At the HSE06 on r2SCAN geometries level, an O atom (of a hydroxyl; neighbours In at 2.12 Å (which has 6 O), In at 2.26 Å (6 O); H at 0.976 Å; 0.98 Å from the defect) at interstitial H (charge +1; as a hydroxyl; nearest metals Ga at 2.5 Å, In at 2.6 Å, In at 2.7 Å, In at 2.8 Å and In at 2.8 Å) in amorphous In-Ga-Zn-O (In:Ga:Zn = 3:2:1) (remark: such values missed their lab check; a learned potential made the glass) shows a C_Q(¹⁷O) of -5.74 MHz and a quadrupole asymmetry parameter η of 0.37.
According to DFT-r2SCAN, an O atom (bonded to 1 In and 2 Ga at 1.87 to 2.16 Å) in amorphous ternary oxide containing indium and gallium in a mole ratio of 1 to 2 (quenched sample no. 8, free of defects) (remark: such values missed their lab check; a learned potential made the glass) has a C_Q(¹⁷O) of 4.87 MHz and a quadrupole asymmetry parameter η of 0.42.
At the DFT-r2SCAN level, an O atom (bonded to 2 Ga and 1 Zn at 1.82 to 1.99 Å) (the lower in coupling of 2 such) in amorphous ternary oxide containing gallium and zinc in a mole ratio of 2 to 1 (quenched sample no. 6, free of defects) (remark: such values missed their lab check; a learned potential made the glass; the sign means little, as η is near 1) shows a C_Q(¹⁷O) of 5.30 MHz and a quadrupole asymmetry parameter η of 0.90.
At the DFT-r2SCAN level, an O atom (bonded to 4 Zn; 2.86 Å from the defect) at an O vacancy holding one H (charge +1; as H on metal; the missing O was bonded to 4 Zn; nearest metals Zn at 1.9 Å, Zn at 2.0 Å, Zn at 2.0 Å, Zn at 2.6 Å and In at 3.0 Å) in amorphous ternary oxide containing indium and zinc in a mole ratio of 1 to 5 (remark: such values missed their lab check; a learned potential made the glass) shows a C_Q(¹⁷O) of 4.02 MHz and a quadrupole asymmetry parameter η of 0.29.